According to DFT-PBEsol, HfTiC2 in Pmmn (cell parameters taken from HfZrC2) has a dimensionless electron–phonon coupling λel-ph of 0.325 and an electron mean free path (EMFP) at 300 K of 9.615 nm. According to DFT (r2SCAN), TiMoPtAl5 in Pmm2 has a dimensionless electron–phonon coupling λel-ph of 0.708 and an electron mean free path (EMFP) at 300 K of 3.422 nm. According to DFT (r2SCAN), TaGeSi in C2/c has a dimensionless electron–phonon coupling λel-ph of 0.388 and an electron mean free path (EMFP) at 300 K of 7.812 nm. According to DFT (r2SCAN), Hf2SiGe in Amm2 has a dimensionless electron–phonon coupling λel-ph of 0.195 and an electron mean free path (EMFP) at 300 K of 15.48 nm. According to DFT (r2SCAN), Ir3Al5 in P2/m has a dimensionless electron–phonon coupling λel-ph of 0.317 and an electron mean free path (EMFP) at 300 K of 9.090 nm. At the DFT (r2SCAN) level, RuAl7 in Fmmm shows a dimensionless electron–phonon coupling λel-ph of 0.412 and an electron mean free path (EMFP) at 300 K of 10.09 nm. At the DFT (r2SCAN) level, Ta2NbW3 in Cmmm shows a dimensionless electron–phonon coupling λel-ph of 0.437 and an electron mean free path (EMFP) at 300 K of 10.03 nm. According to DFT (r2SCAN), tricopper silicide in Pm-3m has a dimensionless electron–phonon coupling λel-ph of 0.276 and an electron mean free path (EMFP) at 300 K of 15.76 nm. At the DFT (r2SCAN) level, La2Cu3Ge in Pmm2 (on the lattice of La2Zn3Ge) shows a dimensionless electron–phonon coupling λel-ph of 0.541 and an electron mean free path (EMFP) at 300 K of 4.103 nm. According to DFT-PBEsol, Zr4CN2O in P2/m (cell parameters taken from Ti4CN2O) has a dimensionless electron–phonon coupling λel-ph of 0.500 and an electron mean free path (EMFP) at 300 K of 10.42 nm. According to DFT (r2SCAN), YNi4Ga in Cmmm has a dimensionless electron–phonon coupling λel-ph of 0.172 and an electron mean free path (EMFP) at 300 K of 11.67 nm. According to DFT (r2SCAN), Ta3NbC2 in Pm has a dimensionless electron–phonon coupling λel-ph of 0.199 and an electron mean free path (EMFP) at 300 K of 15.94 nm. According to DFT-PBEsol, AuSn in P21/m has a dimensionless electron–phonon coupling λel-ph of 0.672 and an electron mean free path (EMFP) at 300 K of 7.921 nm. At the DFT (r2SCAN) level, Nb3Ta2Mo in Amm2 shows a dimensionless electron–phonon coupling λel-ph of 0.936 and an electron mean free path (EMFP) at 300 K of 3.405 nm. According to DFT-PBEsol, TaNbN2 in Pmc21 (remark: doubtful) has a dimensionless electron–phonon coupling λel-ph of 0.614 and an electron mean free path (EMFP) at 300 K of 3.238 nm. At the DFT (r2SCAN) level, TaHfWMo in F-43m shows a dimensionless electron–phonon coupling λel-ph of 0.725 and an electron mean free path (EMFP) at 300 K of 4.684 nm.